DFT results

AuAlS2 [I-42d]; PBEsol+SOC; hole effective mass m_h* harmonically averaged over directions 0.464 m_0
YHfIr2Al [I-4m2]; BEEF-vdW; heat of formation -0.86 eV/atom
PbMn2O6 [P-31m]; HSE06 (remark: not the ground state); calculated band gap E_g 1.87 eV
TiZnBi [I4/mmm], applied [110]–[001] shear of +1.8%; r2SCAN+SOC; calculated band gap E_g 0.00 eV
CdZr2N [R3m]; PBEsol; Debye temperature derived from elastic moduli 382.6 K
RbAg2AuS2 [C2/m]; PBEsol; hole effective mass m_h* harmonically averaged over directions 0.493 m_0; Voigt–Reuss–Hill shear modulus 7.61 GPa; Hill-averaged Young's modulus 19.22 GPa; polycrystalline Poisson's ratio ν (Hill average) 0.262; isotropic aggregate V_P 2.042 km/s
Mn2CoGa [F-43m]; r²SCAN; lowest q = 0 optical phonon frequency ν_opt (minus sign if imaginary) 171.8 1/cm
Ti3CoRh2 [P4/mmm]; PBEsol; cell volume per atom 13.9 Å^3/atom
In2AlNSb2 [P3m1]; PBEsol; cell volume per atom 25.5 Å^3/atom
PbB2SO2F2 [Cm]; BEEF-vdW (remark: doubtful); hole effective mass m_h* harmonically averaged over directions 1.319 m_0
MgMoCl6 [R-3]; PBEsol; transverse elastic wave velocity in the polycrystal 2.539 km/s; Debye temperature derived from elastic moduli 297.5 K
CuPF6 [Fm-3m]; PBEsol; lowest q = 0 optical phonon frequency ν_opt (minus sign if imaginary) -59.28 1/cm; refractive index difference n_e − n_o 0.000